Relaxed structures from a DFT study of Cu on Zn's site at the threading screw (c-type) dislocation in ZnO (P63mc)

They can include metastable forms and reference structures, such as a clean host or a free molecule. Learned potentials proposed many of the starting structures, and made any amorphous part.

The defect in the dipole's cell (CuO336Zn335, charge -1), relaxed in r2SCAN:
672
Lattice="17.7143 -19.567 2.6031 20.9673 19.567 -2.603 0 0 10.4225" pbc="T T T"
O 27.647 12.119 -1.482
O 18.039 12.115 -1.394
O 16.443 14.888 -1.395
O 21.228 12.13 -1.259
O 24.444 12.127 -1.289
O 19.613 14.964 -1.161
Zn 14.752 10.252 -1.057
O 22.836 14.949 -1.097
Zn 27.698 10.232 -0.908
Zn 16.37 13.007 -0.856
Zn 26.095 7.423 -0.776
Zn 16.393 7.488 -0.843
Zn 18 10.249 -0.784
O 21.221 17.763 -0.84
Zn 19.61 7.445 -0.658
Zn 21.226 10.249 -0.669
Zn 24.467 10.239 -0.709
Zn 26.087 13.036 -0.695
Zn 17.991 4.658 -0.565
Zn 22.854 7.443 -0.636
Zn 22.842 13.042 -0.589
Zn 19.6 13.061 -0.645
Zn 17.954 15.859 -0.559
Zn 24.494 4.639 -0.535
Zn 21.235 4.658 -0.468
Zn 21.212 15.838 -0.404
Zn 19.626 1.884 -0.219
Zn 22.871 1.878 -0.213
O 32.395 1.921 -0.084
O 5.128 4.648 -0.101
Zn 24.448 -0.886 0.14
Zn 1.874 0.897 0.096
Zn 5.113 0.886 0.105
Zn 37.309 0.893 0.123
O 8.303 4.771 0.1
Zn 14.599 -0.887 0.203
Zn 27.65 -0.804 0.236
Zn 8.312 0.842 0.206
Zn 33.987 0.895 0.198
O 9.766 2.124 0.19
O 34.052 4.672 0.202
O 9.991 7.457 0.433
Zn 16.349 -3.661 0.535
Zn 6.726 3.661 0.513
O 11.456 -4.644 0.632
Zn 26.062 -3.651 0.557
O 11.646 4.646 0.62
O 11.597 10.26 0.577
O 30.979 -4.64 0.685
O 30.811 4.644 0.663
Zn 30.864 -1.478 0.788
Zn 11.538 1.54 0.771
O 13.214 7.468 0.8
Zn 13.131 -3.588 0.874
Zn 32.486 3.581 0.891
Zn 9.827 3.921 0.942
Zn 8.28 6.578 0.87
O 29.238 7.438 0.911
O 14.809 10.282 0.925
Zn 27.609 -6.562 0.954
Zn 29.162 -3.89 0.989
O 8.278 -4.618 1.103
O 32.779 -1.966 1.123
O 29.401 1.723 1.074
O 13.443 1.995 1.1
O 27.632 4.595 1.149
O 16.425 7.475 1.136
O 27.63 10.238 1.07
O 16.395 13.125 1.119
O 9.956 -1.718 1.217
O 14.833 4.699 1.155
Zn 11.54 6.528 1.233
O 26.035 7.427 1.201
O 18.017 10.292 1.194
Zn 11.564 -6.502 1.253
Zn 30.866 -6.503 1.328
Zn 30.918 6.469 1.334
O 19.611 7.445 1.321
O 22.826 7.443 1.344
O 21.22 10.272 1.309
O 24.431 10.265 1.27
O 19.612 13.11 1.334
O 26.036 13.085 1.286
Zn 9.948 -9.331 1.385
O 5.096 -4.62 1.414
O 17.992 4.614 1.415
O 24.44 4.611 1.447
Zn 13.14 9.345 1.396
O 22.824 13.085 1.389
O 17.983 15.934 1.42
Zn 9.971 -3.697 1.523
Zn 29.332 3.639 1.546
O 21.213 4.621 1.513
Zn 29.301 9.293 1.539
Zn 8.347 -6.52 1.624
O 6.71 -1.817 1.593
O 26.043 1.789 1.622
Zn 14.732 12.154 1.551
O 21.208 15.895 1.574
Zn 32.471 -3.784 1.72
O 3.494 -1.813 1.747
O 35.697 -1.763 1.699
O 16.353 1.771 1.681
Zn 13.148 3.829 1.673
Zn 27.702 6.475 1.706
Zn 14.755 6.591 1.669
Zn 16.365 9.358 1.713
O 19.589 1.808 1.762
O 22.826 1.811 1.77
Zn 26.066 9.292 1.807
Zn 27.662 12.069 1.758
Zn 17.961 12.159 1.837
Zn 16.289 14.992 1.794
Zn 17.974 6.524 1.916
Zn 19.592 9.331 1.899
Zn 22.833 9.322 1.934
Zn 24.448 12.114 1.942
Zn 6.754 -3.749 2.016
Zn 16.337 3.726 2.011
Zn 26.105 3.722 2.049
Zn 21.217 6.527 2.019
Zn 24.461 6.512 1.956
Zn 21.2 12.13 1.969
O 17.927 -0.992 2.1
O 21.201 -0.98 2.09
O 24.461 -0.987 2.128
O 1.875 0.979 2.08
O 5.136 0.978 2.094
O 37.293 0.997 2.108
Zn 19.552 14.944 2.071
Zn 22.817 14.911 2.132
Zn 3.498 -3.74 2.179
O 14.564 -1.048 2.237
O 27.674 -0.988 2.23
O 8.357 1.006 2.207
O 33.951 1.057 2.237
Zn 19.589 3.737 2.192
Zn 22.844 3.736 2.203
Zn 8.259 -0.931 2.292
Zn 33.968 -0.936 2.324
Zn 11.06 -0.647 2.276
Zn 30.28 0.673 2.326
Zn 14.635 0.959 2.303
O 19.592 -14.915 2.439
O 19.577 -3.751 2.379
O 22.83 -3.752 2.4
Zn 27.569 0.946 2.437
Zn 21.172 17.698 2.382
O 16.33 -14.911 2.519
O 16.324 -3.752 2.514
O 26.08 -3.755 2.545
Zn 1.874 -0.952 2.491
Zn 5.117 -0.963 2.451
Zn 37.304 -0.94 2.479
Zn 17.965 0.949 2.471
Zn 21.213 0.952 2.501
Zn 24.454 0.958 2.486
O 6.754 3.751 2.504
O 17.967 -12.13 2.632
O 21.212 -12.122 2.609
O 19.588 -9.325 2.647
O 17.967 -6.527 2.621
O 21.204 -6.528 2.567
O 24.425 -12.084 2.734
O 22.819 -9.31 2.684
O 24.452 -6.537 2.666
O 30.828 -1.123 2.718
O 11.544 1.115 2.713
O 14.726 -12.106 2.812
O 16.355 -9.334 2.761
O 14.725 -6.571 2.826
Zn 19.573 -1.827 2.813
Zn 22.829 -1.825 2.836
Zn 3.498 1.824 2.81
O 8.35 6.563 2.847
O 26.07 -9.34 2.874
O 27.673 -6.566 2.93
O 29.265 -3.851 2.942
O 13.079 -3.798 2.862
Zn 16.297 -1.806 2.867
Zn 6.718 1.82 2.926
Zn 35.655 1.815 2.881
O 9.951 3.846 2.894
O 32.459 3.792 2.879
Zn 17.969 -15.885 3.006
Zn 21.205 -15.892 2.998
O 13.101 -9.318 3.021
Zn 26.055 -1.815 2.97
O 9.991 9.314 3.031
O 11.469 -12.113 3.117
Zn 17.977 -4.62 3.134
Zn 21.202 -4.622 3.076
Zn 5.1 4.628 3.121
Zn 14.735 -15.902 3.158
Zn 19.593 -13.088 3.186
Zn 22.809 -13.088 3.24
Zn 19.596 -7.444 3.239
O 11.488 -6.51 3.234
Zn 24.43 -4.623 3.158
Zn 9.819 1.916 3.234
O 11.602 6.493 3.216
Zn 16.365 -13.091 3.282
Zn 17.992 -10.278 3.306
Zn 21.202 -10.265 3.274
Zn 22.807 -7.428 3.268
O 30.923 -6.484 3.31
Zn 14.777 -4.674 3.33
Zn 29.127 -1.91 3.269
O 30.855 6.491 3.315
Zn 24.399 -10.235 3.399
O 9.878 -9.315 3.363
Zn 16.394 -7.46 3.359
Zn 13.196 -1.937 3.426
Zn 32.544 1.912 3.43
Zn 8.254 4.679 3.406
Zn 34.135 4.666 3.365
O 13.208 9.292 3.376
Zn 13.145 -13.073 3.522
Zn 14.769 -10.259 3.488
Zn 26.007 -7.458 3.456
Zn 27.575 -4.671 3.467
O 9.765 -3.841 3.492
O 29.173 3.797 3.509
O 29.245 9.294 3.519
O 14.821 12.109 3.527
O 8.247 -6.552 3.604
O 13.141 3.585 3.641
O 14.789 6.46 3.644
Zn 27.643 -10.237 3.655
Zn 13.165 -7.455 3.654
O 32.46 -3.555 3.689
O 27.612 6.5 3.688
Zn 9.926 7.447 3.651
O 16.41 9.289 3.69
O 27.63 12.097 3.736
Zn 11.55 -10.274 3.794
Zn 29.248 -7.422 3.759
Zn 11.544 -4.628 3.829
O 26.025 9.303 3.786
Zn 11.541 10.261 3.811
O 18.017 12.124 3.813
O 16.425 14.96 3.767
Zn 30.799 -4.608 3.932
Zn 11.475 4.641 3.874
Zn 30.915 4.574 3.873
O 17.999 6.468 3.894
O 24.415 6.483 3.936
O 19.615 9.299 3.877
O 22.824 9.308 3.913
O 21.223 12.129 3.95
O 24.438 12.134 3.921
Zn 9.947 -7.466 4.019
O 6.676 -3.654 4.006
O 11.345 -1.382 3.987
O 30.771 1.318 3.983
O 16.37 3.648 3.989
O 25.986 3.648 4.034
O 21.21 6.487 3.997
Zn 13.123 7.444 4.048
Zn 29.306 7.407 4.119
O 19.611 14.951 4.054
O 22.839 14.951 4.113
O 3.461 -3.678 4.159
Cu 28.654 2.102 4.222
O 19.586 3.678 4.169
O 22.797 3.677 4.181
Zn 14.751 10.252 4.156
O 8.178 -0.799 4.272
O 33.931 -0.821 4.324
O 14.615 0.84 4.303
Zn 14.689 4.614 4.346
Zn 27.689 10.21 4.31
Zn 16.355 13.073 4.318
Zn 8.27 -4.771 4.384
Zn 9.556 -2.149 4.366
Zn 32.05 -1.666 4.375
O 5.056 -0.883 4.43
O 27.445 0.645 4.428
O 17.936 0.891 4.448
Zn 12.778 1.727 4.36
Zn 27.658 4.663 4.414
Zn 16.35 7.44 4.364
Zn 26.064 7.442 4.437
Zn 17.975 10.252 4.416
O 21.223 17.758 4.364
O 1.843 -0.894 4.47
O 37.271 -0.882 4.456
O 21.182 0.893 4.479
O 24.397 0.88 4.463
Zn 19.583 7.446 4.548
Zn 21.212 10.248 4.541
Zn 24.454 10.249 4.501
Zn 26.082 13.043 4.516
Zn 5.096 -4.661 4.639
Zn 17.939 4.644 4.648
Zn 22.83 7.45 4.577
Zn 19.59 13.048 4.563
Zn 22.835 13.044 4.621
Zn 21.196 4.661 4.742
Zn 24.436 4.654 4.679
Zn 17.955 15.835 4.66
O 19.601 -1.871 4.795
O 22.866 -1.875 4.817
Zn 35.56 -1.829 4.826
O 3.526 1.871 4.792
Zn 16.245 1.858 4.811
Zn 21.212 15.835 4.8
Zn 6.671 -1.879 4.914
O 16.354 -1.873 4.856
O 6.82 1.858 4.91
O 35.695 1.889 4.871
O 17.97 -15.807 4.987
O 21.219 -15.819 4.979
Zn 3.458 -1.884 4.984
O 26.146 -1.915 4.951
Zn 19.557 1.879 4.982
Zn 22.807 1.88 5.003
Zn 26.034 1.879 4.969
O 14.725 -15.803 5.138
O 24.483 -4.664 5.142
O 17.97 -4.644 5.113
O 21.225 -4.647 5.057
O 5.156 4.64 5.104
O 19.602 -13.036 5.165
O 22.838 -13.033 5.222
O 19.6 -7.441 5.218
O 22.843 -7.437 5.248
O 29.518 -1.928 5.201
O 10.145 1.88 5.165
O 16.354 -13.029 5.262
O 17.99 -10.253 5.284
O 21.22 -10.238 5.253
O 16.385 -7.479 5.337
O 14.792 -4.768 5.31
Zn 17.987 -0.887 5.322
Zn 21.235 -0.896 5.318
Zn 24.509 -0.891 5.347
Zn 1.888 0.899 5.307
Zn 5.15 0.887 5.322
Zn 37.32 0.899 5.327
O 34.142 4.796 5.347
Zn 17.96 -17.732 5.417
O 24.453 -10.229 5.376
O 26.088 -7.459 5.433
O 27.746 -4.672 5.439
O 13.327 -2.123 5.401
Zn 14.784 -0.844 5.418
Zn 8.493 0.881 5.411
Zn 34.091 0.882 5.426
O 32.645 2.16 5.441
O 8.41 4.648 5.376
O 13.118 -12.988 5.496
O 14.737 -10.223 5.466
Zn 27.849 -0.955 5.491
O 13.102 -7.452 5.637
Zn 19.607 -3.672 5.613
Zn 22.847 -3.677 5.627
O 10.004 7.444 5.631
Zn 19.595 -14.941 5.671
O 29.341 -7.462 5.74
Zn 16.37 -3.661 5.725
Zn 6.744 3.658 5.744
Zn 16.368 -14.942 5.759
Zn 21.206 -12.119 5.841
O 11.495 -10.254 5.775
Zn 17.999 -6.477 5.847
Zn 21.216 -6.475 5.801
O 11.446 -4.643 5.827
Zn 26.072 -3.686 5.799
O 11.633 4.642 5.847
O 11.598 10.246 5.791
Zn 17.995 -12.136 5.866
Zn 19.604 -9.299 5.88
Zn 22.811 -9.287 5.922
Zn 24.441 -6.482 5.905
O 30.984 -4.659 5.907
Zn 30.783 1.584 5.899
O 30.777 4.67 5.87
Zn 14.783 -12.113 6.033
Zn 24.399 -12.099 5.981
Zn 16.405 -9.332 5.995
O 9.877 -7.464 6.002
Zn 11.553 -1.544 5.981
O 13.201 7.442 6.024
Zn 26.039 -9.308 6.107
Zn 14.813 -6.577 6.076
Zn 29.302 -3.608 6.146
Zn 9.959 3.584 6.086
Zn 8.333 6.493 6.066
O 29.223 7.482 6.102
O 14.81 10.251 6.134
Zn 13.162 -9.33 6.249
Zn 27.665 -6.5 6.15
Zn 13.266 -3.922 6.151
Zn 32.598 3.94 6.175
O 9.648 -1.995 6.309
O 28.913 1.99 6.288
O 14.809 4.614 6.319
O 16.408 7.44 6.341
O 27.642 10.287 6.289
O 16.447 13.027 6.299
Zn 11.555 -12.143 6.356
Zn 11.551 -6.528 6.435
O 8.257 -4.697 6.359
O 13.133 1.715 6.43
O 27.575 4.709 6.393
O 26.012 7.478 6.415
O 18.027 10.244 6.394
O 32.468 -1.696 6.468
Zn 11.524 6.497 6.47
Zn 30.896 6.52 6.522
O 19.614 7.432 6.529
O 21.226 10.266 6.52
O 24.431 10.284 6.48
O 19.631 13.088 6.544
O 26.054 13.104 6.495
Zn 9.948 -9.346 6.591
Zn 30.859 -6.493 6.564
O 5.095 -4.611 6.62
O 17.989 4.617 6.632
O 22.824 7.446 6.557
Zn 13.14 9.321 6.605
O 22.839 13.087 6.6
O 18.034 15.917 6.65
Zn 13.117 3.692 6.737
O 21.214 4.618 6.724
O 24.427 4.62 6.659
Zn 14.754 12.123 6.745
Zn 32.447 -3.662 6.782
O 35.721 -1.809 6.823
O 16.379 1.814 6.809
Zn 14.742 6.513 6.842
Zn 29.307 9.328 6.751
O 21.247 15.89 6.78
Zn 8.335 -6.592 6.872
Zn 9.943 -3.831 6.88
O 6.736 -1.771 6.887
O 26.037 1.782 6.94
Zn 29.261 3.793 6.861
Zn 27.683 6.574 6.942
Zn 16.365 9.323 6.914
O 3.498 -1.808 6.965
O 19.592 1.812 6.965
O 22.824 1.806 6.985
Zn 26.073 9.34 7.024
Zn 18.005 12.095 7.049
Zn 17.973 6.526 7.125
Zn 19.608 9.312 7.111
Zn 22.844 9.324 7.146
Zn 16.427 14.829 7.052
Zn 6.753 -3.727 7.216
Zn 16.334 3.745 7.233
Zn 21.221 6.522 7.23
Zn 24.462 6.52 7.168
Zn 21.225 12.121 7.183
Zn 24.47 12.131 7.153
O 17.962 -0.982 7.311
O 21.227 -0.981 7.302
O 24.501 -1 7.334
O 1.894 0.979 7.29
O 5.166 0.991 7.306
O 37.318 0.988 7.314
Zn 26.095 3.726 7.259
Zn 19.611 14.917 7.28
Zn 22.855 14.911 7.344
O 17.978 -17.687 7.399
Zn 3.5 -3.736 7.395
O 14.737 -1.01 7.42
O 8.528 1.046 7.446
O 34.1 1.02 7.425
Zn 19.59 3.737 7.397
Zn 22.843 3.731 7.417
O 27.862 -1.084 7.495
Zn 8.455 -0.962 7.512
Zn 34.157 -0.917 7.507
Zn 31.358 -0.588 7.494
Zn 12.031 0.641 7.488
Zn 14.831 0.927 7.507
Zn 27.784 0.955 7.503
O 22.849 -3.759 7.608
O 19.597 -3.748 7.593
Zn 21.256 17.687 7.601
O 16.35 -14.908 7.739
O 19.607 -14.918 7.652
O 16.343 -3.751 7.716
Zn 1.873 -0.951 7.7
Zn 37.307 -0.952 7.674
Zn 5.124 -0.95 7.675
Zn 24.451 0.942 7.71
Zn 17.972 0.96 7.668
Zn 21.211 0.951 7.713
O 6.768 3.751 7.723
O 17.983 -12.127 7.845
O 21.229 -12.129 7.821
O 17.98 -6.528 7.828
O 21.217 -6.533 7.78
O 26.099 -3.767 7.776
O 19.601 -9.328 7.859
O 22.837 -9.327 7.899
O 24.461 -6.539 7.883
O 11.547 -1.121 7.924
O 30.875 1.173 7.895
O 14.762 -12.063 8.011
O 24.466 -12.129 7.956
O 16.374 -9.32 7.972
Zn 19.603 -1.823 8.029
Zn 22.86 -1.831 8.036
Zn 3.521 1.828 8.016
O 8.363 6.568 8.041
O 26.078 -9.347 8.083
O 14.747 -6.559 8.054
O 27.696 -6.578 8.124
O 13.142 -3.846 8.103
O 29.35 -3.811 8.131
Zn 16.378 -1.821 8.14
Zn 26.129 -1.811 8.124
Zn 6.796 1.804 8.075
Zn 35.727 1.832 8.146
O 10.011 3.794 8.075
O 32.494 3.896 8.125
Zn 17.983 -15.886 8.22
Zn 21.223 -15.892 8.208
O 13.107 -9.304 8.23
O 9.984 9.313 8.243
O 11.48 -12.092 8.34
Zn 17.998 -4.624 8.335
Zn 21.221 -4.626 8.287
Zn 5.114 4.618 8.342
Zn 14.739 -15.896 8.35
Zn 19.606 -13.09 8.399
Zn 19.607 -7.446 8.449
O 11.489 -6.489 8.419
Zn 24.445 -4.626 8.386
Zn 13.275 -1.918 8.447
Zn 32.613 1.949 8.408
Zn 16.377 -13.083 8.488
Zn 22.825 -13.097 8.456
Zn 18.003 -10.277 8.521
Zn 21.212 -10.271 8.487
Zn 22.82 -7.441 8.48
O 30.928 -6.512 8.545
Zn 8.313 4.67 8.543
O 11.599 6.505 8.451
O 30.844 6.516 8.502
Zn 24.42 -10.266 8.604
O 9.883 -9.283 8.572
Zn 16.415 -7.456 8.586
Zn 14.84 -4.677 8.616
Zn 27.648 -4.668 8.607
Zn 9.896 1.932 8.637
O 13.207 9.307 8.586
Zn 14.785 -10.227 8.704
Zn 26.027 -7.459 8.654
Zn 29.239 -1.933 8.671
O 13.323 3.837 8.708
Zn 34.19 4.686 8.657
O 29.248 9.301 8.73
O 14.826 12.108 8.728
Zn 13.194 -12.986 8.751
O 8.301 -6.456 8.847
O 32.65 -3.821 8.756
O 9.948 -3.585 8.849
O 29.286 3.61 8.842
O 14.839 6.548 8.823
Zn 27.644 -10.257 8.864
Zn 13.167 -7.44 8.855
O 27.653 6.464 8.92
Zn 9.922 7.448 8.873
O 16.428 9.323 8.895
Zn 11.551 -10.246 9.007
Zn 29.25 -7.438 8.981
Zn 11.544 4.622 9.045
O 26.042 9.293 9.002
Zn 11.536 10.257 9.02
Zn 11.616 -4.64 9.081
Zn 30.882 -4.615 9.111
Zn 30.951 4.634 9.111
O 18.019 6.48 9.107
O 24.44 6.473 9.148
O 19.631 9.295 9.091
O 22.835 9.303 9.125
O 6.718 -3.647 9.195
O 31.074 -1.333 9.216
O 11.744 1.376 9.2
O 16.41 3.651 9.223
O 26.057 3.652 9.24
O 21.231 6.484 9.209
Zn 13.139 7.456 9.24
Zn 9.967 -7.44 9.251
O 3.498 -3.677 9.374
O 19.624 3.678 9.378
O 22.839 3.677 9.395
Zn 29.319 7.426 9.357
O 8.476 -0.841 9.512
O 34.267 -0.793 9.49
O 14.911 0.794 9.487
O 27.776 0.83 9.5
Zn 29.65 1.723 9.51
Zn 6.739 -7.434 9.567
Zn 8.4 -4.613 9.552
Zn 32.855 -2.105 9.6
Zn 10.314 -1.729 9.569
O 18.03 0.881 9.647
Zn 13.534 2.144 9.579
Zn 27.756 4.596 9.597
Zn 14.817 4.765 9.602
O 1.909 -0.894 9.68
O 5.155 -0.892 9.652
O 37.382 -0.878 9.654
O 21.239 0.894 9.692
O 24.477 0.886 9.685
Zn 5.149 -4.642 9.853
Zn 6.847 -1.859 10.018
O 19.568 -1.871 10.01
O 22.83 -1.878 10.019
Zn 26.186 1.849 10.043
O 3.503 1.874 9.998
O 16.273 -1.86 10.125
O 26.076 -1.874 10.108
Zn 35.759 -1.866 10.148
O 6.744 1.874 10.064
Zn 16.416 1.875 10.131
O 35.666 1.876 10.128
O 17.978 -15.81 10.201
O 21.228 -15.814 10.188
Zn 3.536 -1.879 10.186
O 14.728 -15.798 10.34
O 17.94 -4.638 10.318
O 21.204 -4.647 10.267
O 19.598 -13.031 10.377
O 22.835 -13.043 10.434
O 19.582 -7.435 10.429
O 24.462 -4.653 10.365
O 12.945 -1.882 10.377
O 16.355 -13.02 10.47
O 17.974 -10.236 10.499
O 21.211 -10.238 10.465
O 22.828 -7.437 10.458
Zn 17.944 -0.89 10.539
Zn 21.206 -0.897 10.529
Zn 17.981 -17.737 10.63
O 24.438 -10.243 10.58
O 26.049 -7.493 10.633
O 16.344 -7.433 10.561
O 27.638 -4.773 10.585
O 14.683 -4.648 10.586
O 29.095 -2.112 10.639
O 13.135 -12.982 10.726
O 14.734 -10.211 10.682
O 13.087 -7.441 10.834
Zn 19.586 -3.674 10.822
Zn 22.825 -3.674 10.842
Zn 19.603 -14.938 10.882
Zn 16.377 -14.933 10.958
O 11.494 -10.242 10.985
O 29.322 -7.458 10.965
Zn 21.203 -6.475 11.011
Zn 17.994 -12.123 11.076
Zn 21.208 -12.12 11.052
Zn 19.598 -9.295 11.091
Zn 22.807 -9.289 11.128
Zn 17.985 -6.468 11.065
Zn 24.429 -6.478 11.108
Zn 24.406 -12.116 11.179
Zn 16.392 -9.296 11.208
O 9.887 -7.447 11.228
Zn 14.798 -12.094 11.259
Zn 26.02 -9.333 11.317
Zn 14.758 -6.494 11.273
Zn 13.16 -9.31 11.463
Zn 11.555 -12.132 11.559
O 17.967 -17.687 12.611
